## BaAuO2 (11-20) [R-3m, No. 166], 6.3-Å-thick slab
r2SCAN results
mean NN distance: 2.075 Å
vertical distance between the film's topmost and bottommost nuclei: 3.978 Å
minimum interatomic distance: 1.889 Å

## WC-type HfS [P-6m2], (11-20) surface, 6.7 Å film
r2SCAN results
mean NN distance: 2.525 Å
vertical distance between the film's topmost and bottommost nuclei: 5.417 Å
minimum interatomic distance: 2.494 Å

## Mg5TiIr6 (001) [Immm, No. 71], 19.5-Å-thick slab
r2SCAN results
mean NN distance: 2.628 Å
vertical distance between the film's topmost and bottommost nuclei: 17.92 Å
minimum interatomic distance: 2.505 Å

## Rb2PBr5 (100) [I4mm, No. 107], 7.7-Å-thick slab
r2SCAN results
mean NN distance: 2.744 Å
vertical distance between the film's topmost and bottommost nuclei: 7.352 Å
minimum interatomic distance: 2.249 Å